{"formula": "SrHg2In2", "sg": "I4/mmm", "case": "at the lattice parameters of SrHg2Al2", "xc": "r²SCAN", "lowest optical phonon at the zone centre (negative if imaginary) [cm⁻¹]": 41.24}
{"formula": "KSrCO3F", "sg": "P-6m2", "case": "-2% biaxial strain in the (0001) plane", "xc": "GGA-PBEsol", "lowest optical phonon at the zone centre (negative if imaginary) [cm⁻¹]": 75.82}
{"formula": "In3Al2As5", "sg": "R3m", "case": "under an applied pressure of 3 GPa", "xc": "SevenNet-l3i5+D3(BJ) (machine-learned potential)", "lowest optical phonon at the zone centre (negative if imaginary) [cm⁻¹]": 28.61}
{"formula": "Na2CaGeCl6", "sg": "R3", "xc": "r²SCAN", "lowest optical phonon at the zone centre (negative if imaginary) [cm⁻¹]": 77.93, "mean electronic relative permittivity": 3.106, "long-wavelength refractive index (mean over directions)": 1.762, "birefringence (extraordinary less ordinary index)": 0.005}
{"formula": "Tl2HSeBr", "sg": "P2_1/m", "xc": "GGA-PBEsol", "lowest optical phonon at the zone centre (negative if imaginary) [cm⁻¹]": 21.76, "mean electronic relative permittivity": 7.833, "long-wavelength refractive index (mean over directions)": 2.799}
{"formula": "Mg2Hg4S3Se3", "sg": "P2/m", "xc": "SevenNet-0 (machine-learned potential)", "lowest optical phonon at the zone centre (negative if imaginary) [cm⁻¹]": -120.4}
{"formula": "NaBeP", "sg": "P4/nmm", "xc": "GGA-PBEsol", "lowest optical phonon at the zone centre (negative if imaginary) [cm⁻¹]": 152.3, "mean electronic relative permittivity": 7.560, "mean lattice thermal conductivity at 300 K [W/(m K)]": 10.32, "lattice thermal conductivity across the c axis at 300 K [W/(m K)]": 13.12, "lattice thermal conductivity along the c axis at 300 K [W/(m K)]": 4.713, "mean lattice thermal conductivity at 300 K with a single isotope of each element [W/(m K)]": 10.32}
{"formula": "T′-La2CuO4", "sg": "I4/mmm", "case": "(100) in-plane biaxial strain of -2.25%, no out-of-plane cell relaxation", "xc": "GGA-PBEsol", "lowest optical phonon at the zone centre (negative if imaginary) [cm⁻¹]": 128.6}
{"formula": "WFe5", "sg": "P-62m", "case": "at the lattice parameters of WNi5", "xc": "GGA-PBEsol", "lowest optical phonon at the zone centre (negative if imaginary) [cm⁻¹]": 147.2}
{"formula": "MnAl", "sg": "P4/mmm", "case": "at 5 GPa", "xc": "r²SCAN", "remark": "doubtful", "lowest optical phonon at the zone centre (negative if imaginary) [cm⁻¹]": 330.9}
{"formula": "MnGaP2O8", "sg": "C2", "xc": "GGA-PBEsol", "lowest optical phonon at the zone centre (negative if imaginary) [cm⁻¹]": 80.33}
{"formula": "Sr3Ga2SnSi", "sg": "Imm2", "case": "+1.5% shear strain between [001] and [100]", "xc": "PET-OMAD-S (machine-learned potential)", "lowest optical phonon at the zone centre (negative if imaginary) [cm⁻¹]": 46.58}
{"formula": "Al7In", "sg": "Fm-3m", "xc": "PET-OMAD-S (machine-learned potential)", "lowest optical phonon at the zone centre (negative if imaginary) [cm⁻¹]": 81.33}
{"formula": "Sr2PtH4", "sg": "I4/mmm", "case": "ε_biax = -2% in the (001) plane", "xc": "optB88-vdW", "lowest optical phonon at the zone centre (negative if imaginary) [cm⁻¹]": 88.93}
{"formula": "TiAs2", "sg": "P6_422", "xc": "PET-OMat-S (machine-learned potential)", "lowest optical phonon at the zone centre (negative if imaginary) [cm⁻¹]": 90.01}
{"formula": "Sr4Au4As3P", "sg": "Imm2", "case": "ε_biax = -1% in the (001) plane", "xc": "r²SCAN", "lowest optical phonon at the zone centre (negative if imaginary) [cm⁻¹]": 26.82}
{"formula": "CuAlSnSe4", "sg": "I-4", "case": "+1% biaxial strain in the (001) plane", "xc": "HSE", "lowest optical phonon at the zone centre (negative if imaginary) [cm⁻¹]": 64.30}
{"formula": "chalcopyrite AgInSe2", "case": "-4.5% [110] uniaxial strain", "xc": "GAM", "lowest optical phonon at the zone centre (negative if imaginary) [cm⁻¹]": 29.71}
{"formula": "ZnSnCl6", "sg": "R-3", "xc": "PET-MAD-S 1.6+D3(BJ) (machine-learned potential)", "lowest optical phonon at the zone centre (negative if imaginary) [cm⁻¹]": 68.37}
{"formula": "W2GaP", "sg": "P4mm", "xc": "SOGGA11", "lowest optical phonon at the zone centre (negative if imaginary) [cm⁻¹]": 106.4}
{"formula": "MnPt2", "sg": "Immm", "xc": "HSE", "remark": "not the ground state", "lowest optical phonon at the zone centre (negative if imaginary) [cm⁻¹]": 81.32}
{"formula": "CaLa2SnO6", "sg": "R3", "xc": "r²SCAN", "lowest optical phonon at the zone centre (negative if imaginary) [cm⁻¹]": 80.35, "mean electronic relative permittivity": 4.139, "long-wavelength refractive index (mean over directions)": 2.034, "birefringence (extraordinary less ordinary index)": -0.077}
{"formula": "rhombohedral KNbO3", "sg": "R3m", "xc": "r²SCAN", "lowest optical phonon at the zone centre (negative if imaginary) [cm⁻¹]": 185.2}
{"formula": "CdO", "sg": "P63mc", "xc": "GGA-PBEsol", "lowest optical phonon at the zone centre (negative if imaginary) [cm⁻¹]": 16.15}
{"formula": "Na6OTe2", "sg": "Fm-3m", "xc": "MACE-MPA-0 (machine-learned potential)", "lowest optical phonon at the zone centre (negative if imaginary) [cm⁻¹]": 44.30}
{"formula": "MgYPdAu", "sg": "F-43m", "xc": "GGA-PBEsol", "lowest optical phonon at the zone centre (negative if imaginary) [cm⁻¹]": 66.31, "electron-phonon coupling constant λ": 0.684, "electrons' mean free path at 300 K [nm]": 4.818}
{"formula": "CsAlSe3", "sg": "Cc", "xc": "BEEF-vdW", "lowest optical phonon at the zone centre (negative if imaginary) [cm⁻¹]": 25.31}
{"formula": "Ge5Si3", "sg": "Cm", "case": "(010) in-plane biaxial strain of +2%, no out-of-plane cell relaxation", "xc": "GFN1-xTB (tight binding)", "lowest optical phonon at the zone centre (negative if imaginary) [cm⁻¹]": 63.11}
{"formula": "Mg2La3In", "sg": "P4/mmm", "xc": "GGA-PBEsol", "lowest optical phonon at the zone centre (negative if imaginary) [cm⁻¹]": 53.43, "resistivity from phonons at 300 K (in the basal plane) [μΩ cm]": 98.40, "resistivity from phonons at 300 K (along c) [μΩ cm]": 88.57, "electron-phonon coupling constant λ": 0.840, "electrons' mean free path at 300 K [nm]": 2.060}
{"formula": "PbGe3Si", "sg": "Imm2", "xc": "GGA-PBEsol", "lowest optical phonon at the zone centre (negative if imaginary) [cm⁻¹]": 29.10}
{"formula": "AlLa2Y", "sg": "I-4m2", "xc": "HISS", "lowest optical phonon at the zone centre (negative if imaginary) [cm⁻¹]": -72.94}
{"formula": "NaLiH4O2BrI", "sg": "Pm", "xc": "DFT-LDA", "lowest optical phonon at the zone centre (negative if imaginary) [cm⁻¹]": 44.43, "mean electronic relative permittivity": 3.136, "long-wavelength refractive index (mean over directions)": 1.771}